DFT results

## YOsC2 (Cmcm), no spin
r2SCAN meta-GGA results
energy of formation: -0.22 eV/atom

## Ti<sub>2</sub>MgN<sub>2</sub>Cl<sub>4</sub> (C2/m)
r2SCAN+rVV10 results
net moment: 0.00 μB/atom

## AuLiCl<sub>2</sub> (P4<sub>2</sub>/mbc)
r2SCANh results
energy of formation: -1.16 eV/atom

## CrFeCsO<sub>4</sub> (I-4)
GGA-PBE results
net moment: 0.43 μB/atom

## Al<sub>2</sub>Mg<sub>7</sub>O<sub>10</sub> (P2/m)
r2SCANh results
calculated band gap: 6.60 eV

## PdCd<sub>3</sub>RbO<sub>5</sub> (P2/m)
r2SCAN meta-GGA results
largest atomic moment: 0.48 μB
magnetisation: 0.00 T
lead of parallel spins over the best other order: -19 meV per magnetic atom

## beta-tin germanium
r2SCANh results
energy of formation: 0.40 eV/atom

## Lu3Cu3Sb4 (I-43d)
r2SCAN meta-GGA results
energy of formation: -0.71 eV/atom